Computed values

Within ωB97X-D3(BJ), gaseous RuH2(CO)3⁻ (doublet, anion of: tricarbonyldihydridoruthenium) is found to have a shortest Ru-H distance (center to ligand) of 1.594 Å, a longest Ru-H distance (center to ligand) of 1.670 Å, a shortest Ru-C distance (center to ligand) of 1.898 Å, a longest Ru-C distance (center to ligand) of 1.908 Å, a smallest C-Ru-C angle of 98 degrees and a largest C-Ru-C angle of 163 degrees.
Within r2SCAN+rVV10, a C atom (in C6H6N; bonded to H and 2 C, and to 2 Mo of the surface; one of 2 alike) of the adsorbed product of the step aniline → NHPh* + H* (aniline dissociates at a bond to H) on bare Mo(110) (coverage 0.89 per nm²) (remark: the product may have lower forms) is found to have a bond length C-H of 1.09 Å, a shortest bond length C-C of 1.43 Å, a longest bond length C-C of 1.45 Å, a shortest bond length C-Mo (to the surface) of 2.53 Å, a longest bond length C-Mo (to the surface) of 2.64 Å and a height above the adsorbate-free surface's top heavy atom of 2.3 Å.
the gas-phase reaction Ti(OiPr)4 + HF → TiF(OiPr)3 + iPrOH was studied in r2SCAN-D4//PBE0-D3(BJ) (remark: not checked against measurements; the reactants first form a complex; the barrier from the reactants' complex may be much higher), where its activation enthalpy at 298 K (one step, from separated reactants) equals -37.3 kJ/mol.
Within rev-vdW-DF2, ruthenium adatoms on the (10-15) face of ruthenium (A = 1.35 nm²) is found to have a work function (0.7 per nm²) of 4.81 eV, a mean Bader charge per adsorbate (0.7 per nm²) of -0.06 e, a work function (5.9 per nm²) of 4.86 eV, a mean Bader charge per adsorbate (5.9 per nm²) of -0.07 e, a work function (8.9 per nm²) of 4.86 eV and a mean Bader charge per adsorbate (8.9 per nm²) of -0.05 e.
*Al(C2H5)3Cl → *Al(C2H5)2Cl + *C2H5 on the Al-terminated (110) facet of Al3Ta was studied in optB88-vdW//rev-vdW-DF2 (remark: this method puts whole depositions too far uphill), where its reaction energy (each species adsorbed separately) equals -0.50 eV.
The ligand transfer O* + SF4 → O-SF3* + F*, which hands F to a top W atom (originally bonded to 5 O) on bare monoclinic WO3(001) (1.08 nm² cell) was studied in transition-state theory on ωB97M-V//r2SCAN+rVV10 (remark: not checked against measurements; a higher saddle may lie on the way; a lower path may exist), where its log10 of the rate of crossing the barrier in s⁻¹ (from the gas at 1 Torr, per free site, 150 °C) equals -7.8, its log10 of the rate of crossing the barrier in s⁻¹ (from the gas at 1 Torr, per free site, 250 °C) equals -6.3, its log10 of the rate of crossing the barrier in s⁻¹ (from the gas at 1 Torr, per free site, 350 °C) equals -5.2, its log10 of the rate constant of crossing the barrier in s⁻¹ (from the adsorbed state, 150 °C) equals -6.2, its log10 of the rate constant of crossing the barrier in s⁻¹ (from the adsorbed state, 250 °C) equals -2.7 and its log10 of the rate constant of crossing the barrier in s⁻¹ (from the adsorbed state, 350 °C) equals -0.3.
Within ωB97M-V//ωB97X-D3(BJ), the gas-phase dissociation tmeda → (CH3)2NCH2CH2 + NMe2 (parent molecule: tetramethylethylenediamine) (remark: not checked against measurements) is found to have a bond dissociation energy at 0 K of 3.27 eV.
The reaction Mo(C6H6)* + H2 → MoH(C6H6)* + H* (with that H on an atom that held the fragment) on a-Al2O3 slab with 7.2 OH per nm² following Mo(C6H6)2 → Mo(C6H6)(ads) + C6H6(g) (supercell area of 1.11 nm²) was studied in r2SCAN+rVV10 (remark: not checked against measurements; one patch of a glass that a learned potential made; the precursor's own reaction is doubtful; the slab has a lower form), where its reaction energy (from the separated reactants to the adsorbed products, with the surface annealed) equals 0.77 eV.
An O atom (bonded to 1 In, 1 Ga and 1 Zn at 1.86 to 2.08 Å) in amorphous InGaZnO4 of low density (4.75 g/cm³) (defect-free, quenched sample 4) was studied in LAK on r2SCAN geometries (remark: such values missed their lab check; a learned potential made the glass), where its quadrupole coupling C_Q of ¹⁷O equals 4.57 MHz.
SiCl4 adsorbed on Si-terminated tetragonal WSi2(112) was studied in detailed balance with unit sticking on optB88-vdW//rev-vdW-DF2 (remark: the same calculation in rev-vdW-DF2 missed its lab check on binding energies), where its log10 of the desorption rate constant in s⁻¹ (200 °C) equals 10.8, its log10 of the desorption rate constant in s⁻¹ (300 °C) equals 11.5 and its log10 of the desorption rate constant in s⁻¹ (400 °C) equals 12.0.
Within r2SCAN+rVV10//rev-vdW-DF2, the reaction RuO4* → RuO3* + O* on Al-terminated RuAl(100) precovered with 2.8 CH3CH(CH2)CH3 per nm² (1.07 nm² cell) (remark: the same calculation in rev-vdW-DF2 missed its lab check on clean surfaces' barriers; the barrier may be too high, as the path starts above the reactants' lowest state; no saddle, and the path may rise further) is found to have an energy of the proposed path's top relative to the gas-phase reactant of -7.26 eV.
Y-doped wurtzite Al0.67Sc0.33N with Y on 8.33% of cation sites (film orientation (0001), +3% biaxial strain, single quasi-random Al28Sc16Y4N48 supercell, lowest unconstrained path located for switching 48 formula units) was studied in HSE06 on r2SCAN+rVV10 geometries, where its calculated band gap (at the transition state) equals 3.03 eV.